Simulation summary

Calculations on the reaction Y-O + H2O → Y-OH + H-O of one molecule with one Y-O bond in Y₂O₃ in the amorphous state (reaction product for a single bond of length 2.32 Å selected for low TS energy, target Y bound to 6 O, departing O bound to 3 Y at 96° and 131° from the bond) with r2SCAN+rVV10 (remark: a learned potential made the glass; other bonds change too; the molecule falls apart with no barrier) yield a distance between the attacked Y and the leaving O of 3.42 angstrom, an Y···O separation of the attacked centre and the guest molecule's O of 2.40 angstrom, an internuclear distance r from the transferred H to the O of the attacking molecule of 1.47 angstrom and a d(O_leaving–H_transferred) of 1.02 angstrom.